First-principles data

| Crystal | Symmetry | Case | measured | Functional | Remark | Result |
|---|---|---|---|---|---|---|
| orthorhombic Hf4Ni4BiSb3 (hafnium nickel bismuth antimonide) | Fmm2 | - | - | SCAN+rVV10 | - | density of states N(E) averaged over approximately EF ± 0.4 eV 0.566 states/eV per atom |
| orthorhombic Ti3Rh2Cu2Al intermetallic | Pmm2 | - | - | BLYP | - | reflectance R at λ = 589 nm 57.00 %; RI at 589 nm 3.191; extinction coefficient κ (λ = 589 nm) 3.482; RI at 193 nm 1.085; extinction coefficient κ (λ = 193 nm) 2.195 |
| triclinic C13H12Cl2N2OZn | P-1 | - | - | revPBE0 | - | computed direct gap Eg,dir 3.804 eV |
| HfIrSn | F-43m | - | - | BLYP | doubtful: it includes the strain energy of another functional's geometry | formation energy per atom -0.65 eV per atom |
| rhombohedral S | R-3 | at 1 GPa | S (Fddd) at ambient pressure: band gap 2.5 eV | DD-r2SCANH | - | computed electronic band gap 3.62 eV |
| tetragonal Ni3HgAl2 intermetallic | P4/mmm | - | - | LAK | - | density of states N(E) averaged over approximately EF ± 0.2 eV 0.464 states/eV per atom |
| orthorhombic Sr4TaNbN2O6 | Amm2 | - | - | r²SCAN | doubtful | direction-averaged hole mass mh (harmonic mean) 0.550 mₑ |
| NaMnSb2 | P4/nmm | - | - | HSE | - | magnetic moment per atom 0.00 Bohr magnetons per atom |